Compound & Case & Method & Remark & Result \\
\hline
amorphous In-Ga-O with In:Ga = 1:2 & O atom (bonded to 1 In and 2 Ga; 2.75 Å from the defect) at an O vacancy holding one H (charge -1; as H on metal; the missing O was bonded to 4 Ga; nearest metals Ga at 1.7 Å, Ga at 2.0 Å, Ga at 2.2 Å, Ga at 2.2 Å and Ga at 3.3 Å) & HSE06 on r2SCAN geometries & such values missed their lab check; a learned potential made the glass; it may ionize in a larger cell; metals trap two of the electrons, and in HSE06 such forms are almost never as stable as charge +1 & ¹⁷O quadrupole coupling C_Q (eQV_zz/h) 5.18 MHz \\
amorphous InGaZnO4 (a-InGaZnO4) & O atom (bonded to 3 In; 3.34 Å from the defect) at an O vacancy (charge +2; the missing O was bonded to 1 In, 1 Ga and 1 Zn; nearest metals Zn at 2.3 Å, In at 2.6 Å, Ga at 2.7 Å, Zn at 3.2 Å and In at 3.4 Å) & HSE06 on r2SCAN geometries & such values missed their lab check; a learned potential made the glass & ¹⁷O quadrupole coupling C_Q (eQV_zz/h) 5.31 MHz \\
In-Ga-Zn oxide (amorphous, 1:3:2 metal atomic ratio) & O atom (bonded to 2 In and 2 Zn at 1.97 to 2.26 Å), quenched structure 7, no defects & HSE06 on r2SCAN geometries & such values missed their lab check; a learned potential made the glass; the sign means little, as η is near 1 & ¹⁷O quadrupole coupling C_Q (eQV_zz/h) -1.58 MHz \\
amorphous In-Zn-O with In:Zn = 1:1 & O atom (bonded to 3 In and 1 Zn; to 2 In and 2 Zn without the defect; 2.73 Å from the defect) at an O vacancy holding two H (charge 0; as two H on metals; the missing O was bonded to 2 In and 1 Zn; nearest metals Zn at 1.9 Å, In at 2.0 Å, In at 2.1 Å, In at 3.1 Å and In at 3.4 Å) & r²SCAN & such values missed their lab check; a learned potential made the glass; includes a lasting rearrangement of the glass & ¹⁷O quadrupole coupling C_Q (eQV_zz/h) 2.02 MHz; η (EFG) 0.40 \\